Simulation summary

formula, space group, method, onset of direct absorption at 1 per μm [eV], theoretical onset above band gap [eV], onset of direct absorption at 10 per μm [eV], direct absorption at 589 nm [per μm], efficiency of an ideal solar cell 0.5 μm thick by direct absorption [%]
KLu(C2O4)2·4H2O, I41/a, r2SCAN+rVV10 shifted to the HSE06 gap, 5.75, 0.46, 6.45, 0.00, 0.0
C14H18Br2N2, P1, r2SCAN+rVV10 shifted to the HSE06 gap, 3.29, 0.05, 3.54, 0.00, 2.2
MgZn2TeO6, C2/c, r2SCAN shifted to the HSE06 gap, 3.95, 0.10, 4.67, 0.00, 0.0
LiPb2B5O10, P21/m, r2SCAN shifted to the HSE06 gap, 5.30, 0.54, 5.59, 0.00, 0.0
trichloroethane, Pnma, r2SCAN+rVV10 shifted to the HSE06 gap, 6.51, 0.40, 6.96, 0.00, 0.0
Li5AmO5, C2/m, r2SCAN shifted to the HSE06 gap, 3.53, 0.40, 4.68, 0.00, 1.4
Li2TlAlO4, I-42m, r2SCAN shifted to the HSE06 gap, 3.11, 0.17, 3.87, 0.00, 3.2
Rb2SnTe3O12, R-3m, r2SCAN shifted to the HSE06 gap, 3.70, 0.91, 4.63, 0.00, 0.6
C2H3ClCu2N4S, C2/c, r2SCAN+rVV10 shifted to the HSE06 gap, 3.89, 0.07, 3.94, 0.00, 0.1
RbBiMnI6, P312, r2SCAN+U+rVV10 shifted to the HSE06 gap, 3.52, 0.08, 3.66, 0.00, 1.2
LaNiF5, C2/c, r2SCAN+U shifted to the HSE06 gap, 6.53, 0.16, 7.14, 0.00, 0.0
Ba2Fe2AlF11, P32, r2SCAN+U shifted to the HSE06 gap, 6.73, 2.73, 8.26, 0.00, 0.0
RbCoAsO4, R-3, r2SCAN+U shifted to the HSE06 gap, 4.29, 0.52, 5.64, 0.00, 0.0
C10H14, P21/c, r2SCAN+rVV10 shifted to the HSE06 gap, 4.89, 0.01, 5.41, 0.00, 0.0
KNa3(SeO3)2, P-3, r2SCAN shifted to the HSE06 gap, 5.82, 0.28, 6.00, 0.00, 0.0
C14H14Cl2Sn, C2/c, r2SCAN+rVV10 shifted to the HSE06 gap, 3.89, 0.16, 3.99, 0.00, 0.1
FrGdS2, R-3m, r2SCAN+rVV10 shifted to the HSE06 gap, 3.43, 0.40, 3.61, 0.00, 1.8
RbNaB2Br8, R-3, r2SCAN+rVV10 shifted to the HSE06 gap, 5.97, 0.05, 6.27, 0.00, 0.0
Ba4OBr6, P63mc, r2SCAN+rVV10 shifted to the HSE06 gap, 5.86, 0.15, 6.22, 0.00, 0.0
Tl2SrCdCl6, R-3, r2SCAN+rVV10 shifted to the HSE06 gap, 5.32, 0.16, 5.41, 0.00, 0.0
C28H18N4O8Zn2, P-1, r2SCAN+rVV10 shifted to the HSE06 gap, 4.04, 0.01, 4.53, 0.00, 0.0
YSiS3, P21/c, r2SCAN shifted to the HSE06 gap, 3.32, 0.27, 3.70, 0.00, 1.9
In2PaNbO8, Cmmm, r2SCAN shifted to the HSE06 gap, 4.62, 0.43, 5.04, 0.00, 0.0
K3LaCe2Se6, C2/m, r2SCAN+rVV10 shifted to the HSE06 gap, 3.21, 0.20, 5.09, 0.00, 1.6